Simulation summary

r2SCAN run on La3Sc7Pt4 (space group C2/m) finished: ratio of absorption cross-section to particle volume for a small sphere suspended in water at wavelengths of 400 to 700 nm = 23 μm²/μm³, ratio of absorption cross-section to particle volume for a small sphere suspended in water at wavelengths of 700 to 1350 nm = 5.8 μm²/μm³
r²SCAN+rVV10 run on Sb2SeS2 (space group C2/m) finished: second-order elastic constant C46 = 8.8 GPa
HSE06 run on Sr4Fe3MoO12 (space group P4/mmm) finished: largest sphere-integrated Fe moment magnitude = 4.02 μ_B, largest sphere-integrated O moment magnitude = 0.11 μ_B
r2SCAN run on ZrMo2Fe9 (space group R-3m) finished: product of resistivity and electron mean free path along the least favourable axis = 24.1 ×10⁻¹⁶ Ω m², current spin polarization = 22 %